Calculated properties

According to DFT-LDA, (Gd, F) co-doped rutile TiO<sub>2</sub> with 1 Gd replacing Ti and 1 F replacing O in 16 formula units (clamped single-domain crystal at 0 K, lowest-energy atomic arrangement found, optimized at zero stress, space group Cm, referred to ideal rutile axes a ≤ b) (remark: the same calculation in r2SCAN+rVV10 missed its lab check; the rutile cell can't hold a distortion that may lower it; the cell is polar, so this may be a frozen ferroelectric's response; undoped rutile TiO2 comes out much too soft) has a smallest principal component of the static permittivity tensor of 79.1, an intermediate principal static relative permittivity of 133 and a maximum principal static relative permittivity of 227.
According to GGA-PBEsol, the RP-type layered perovskite Sr<sub>4</sub>Hf<sub>3</sub>O<sub>10</sub> ((001) film biaxially strained by +2%, P21/c structure, indexed on the parent RP cell with a ≤ b, single domain, clamped at constant strain, 0 K) (remark: not checked against measurements; the Ruddlesden-Popper cell can't hold tilts that may lower it) has a smallest principal component of the static permittivity tensor of 18.8, an intermediate principal static relative permittivity of 30.4 and a maximum principal static relative permittivity of 54.8.